DFT results

| compound | symmetry | case | method | remark | result |
|---|---|---|---|---|---|
| Th$_2$CAs | No. 194 | - | r²SCAN+rVV10 | - | rigidity modulus 61 GPa; Young's modulus 156 GPa |
| Zn$_8$Be$_8$Ge$_{15}$RuN$_{32}$ | No. 81 | - | B3LYP | - | calculated energy gap 2.9 eV |
| KAgC$_2$N$_2$ | No. 163 | - | DFT-r2SCAN | - | rigidity modulus 4 GPa; Young's modulus 11 GPa |
| Na3Ge5TaO14 | P321 | - | DFT-r2SCAN | - | bulk modulus B 62 GPa |
| AlGa$_2$S$_4$ | No. 164 | - | r²SCAN+rVV10 | - | rigidity modulus 23 GPa; Young's modulus 58 GPa |
| CdK$_2$H$_4$ | No. 62 | - | HSEsol | - | average volume per atom 18 Å³ per atom |
| Sr$_3$ONF | No. 44 | - | DFT-HSE06 | - | calculated smallest direct gap 2.58 eV; calculated band gap in the presence of spin-orbit coupling 2.46 eV |
| VTaO$_4$ | No. 109 | - | DFT-r2SCAN | - | rigidity modulus 108 GPa; Young's modulus 280 GPa |
| RbTl3Sr8BiNb11O40 | Pm | - | r²SCANh | - | volumetric mass density 5.79 g/cm³; decomposition energy ΔE$_d$ (compound minus competing phases) 11 meV per atom |
| BaZnC$_2$N$_4$ | No. 122 | N monovacancy | the study of a defect in DD-RSH-CAM (with r²SCAN's lattice and size correction) | - | DD-RSH-CAM donor ionisation energy E$_{CBM}$ − E$_D$ of the anion vacancy 2.16 eV; acceptor charge transition level (CTL) of the defect above E$_V$ in DD-RSH-CAM 4.73 eV; DD-RSH-CAM depth of the defect's deepest level from the nearer band edge 2.16 eV |
| Sc$_3$Y$_4$S$_8$ | No. 166 | - | DFT-r2SCAN | - | magnetization M 0.0 μB/atom |
| Ba2La8Al2O3Te2 | I4/mmm | - | r²SCAN+rVV10 | - | formation enthalpy -1.7 eV/atom |
| La2BiTaO7 | Cmcm | (110) surface, against: InP | r²SCAN+rVV10 | about 0.9 eV more on a face of like energy; a learned potential puts a cut that couldn't be used 0.23 J/m² lower; the crystal distorts in a learned potential | ionization potential (semilocal DFT) 3.89 eV; electron affinity E$_{ea}$ calculated with a semilocal XC functional 1.00 eV |
| Co$_2$Ti$_2$GeTe | No. 26 | - | DFT-r2SCAN | - | formation enthalpy -0.4 eV/atom |
| HfTe$_4$ | No. 11 | - | r²SCAN+D4 | - | calculated energy gap 0.4 eV |
| HgHf$_2$MgLiB$_7$ | No. 164 | - | DFT-r2SCAN | - | volumetric mass density 8.29 g/cm³; cohesive energy E$_c$ 5.61 eV/atom; electronic density of states at the Fermi level N(E$_F$) 0.106 per eV per atom |
| V$_2$ZrMg$_2$O$_6$ | No. 62 | - | r²SCAN+U | - | magnetization M 0.0 μB/atom |
| (110) Zn$_2$Ge$_3$O$_8$ surface | No. 212 | - | DFT-r2SCAN | - | surface energy per unit area 1.2 J/m² |
| Li2YPt3 | P6/mmm | - | DFT-r2SCAN | - | average volume per atom 16 Å³ per atom |
| Na15Mg4Al7Sn4O30 | C2 | (001) surface | DFT-r2SCAN | - | surface energy per unit area 1.3 J/m² |
| (10$\bar{1}$) Al$_3$BN$_4$ surface | No. 8 | - | DFT-r2SCAN | - | surface energy per unit area 2.0 J/m² |
| Co$_6$WGe | No. 225 | - | DFT-r2SCAN | - | formation enthalpy 0.2 eV/atom |
| Ti2MnFe | Fm-3m | (111) surface | DFT-r2SCAN | - | vacuum work function 3.7 eV |
| Pt$_8$Y | No. 139 | - | DFT-r2SCAN | - | magnetization M 0.0 μB/atom |
| CsNaGe2O5 | P21/c | - | DFT-r2SCAN | - | self-trapping energy of the hole polaron 1.11 eV; separation between the STH level and the top of the valence band 2.41 eV |
| AlCo$_4$Ge$_3$ | No. 146 | - | DFT-r2SCAN | - | volumetric mass density 8.22 g/cm³; decomposition energy ΔE$_d$ (compound minus competing phases) 54 meV per atom; cohesive energy E$_c$ 4.43 eV/atom; electronic density of states at the Fermi level N(E$_F$) 0.20 per eV per atom |
| (0001) Al$_2$Tl$_2$Cd$_2$Ti$_9$C$_5$ surface | No. 187 | - | DFT-r2SCAN | on (0001), next to Cd | H$_2$ dissociation barrier starting from the gas-phase molecule at the r2SCAN level 1.24 eV; E$_{FS}$(H$_2$ dissociation, adjacent fragments, r²SCAN) 0.53 eV; r2SCAN transition-state energy for H$_2$ dissociation 1.24 eV |
| (010) NiSc surface | No. 63 | - | RPBE | - | E$_{ads}$(H) from RPBE -0.62 eV |
| Li3Ti6B14 | R-3m | - | DFT-r2SCAN | - | volumetric mass density 3.46 g/cm³; decomposition energy ΔE$_d$ (compound minus competing phases) 5 meV per atom; cohesive energy E$_c$ 6.11 eV/atom; electronic density of states at the Fermi level N(E$_F$) 0.11 per eV per atom |
| LuZnPO$_8$S | No. 119 | - | r²SCAN+U, scaled to measurement | - | r2SCAN+U-derived photon energy of Mn(II) emission 2.59 eV |
| UY$_7$Tl$_4$Cl$_{28}$ | No. 1 | - | DFT-HSE06 | - | calculated smallest direct gap 2.61 eV; calculated band gap in the presence of spin-orbit coupling 2.35 eV |
| α-AgSO$_4$ | No. 15 | - | DFT-r2SCAN | - | largest local moment 0.43 μ_B; magnetization 0.00 T; FM stabilisation energy against the most favourable competing order -56 meV per magnetic atom |